- tetragonal LaRuRhP2 (I-4m2): SevenNet-l3i5 (machine-learned potential) lowest optical phonon at the zone centre (negative if imaginary) 53.83 cm⁻¹
- cubic NaCuS (F-43m): PET-MAD-S 1.6+D3(BJ) (machine-learned potential) lowest optical phonon at the zone centre (negative if imaginary) 83.52 cm⁻¹
- tetragonal AgZn2AlSe4 (I-42m): optB86b-vdW energy of formation -0.6 eV/atom
- monoclinic Pt3TeS5 (Cm): HSE06+D3(BJ) volume 18 Å³/atom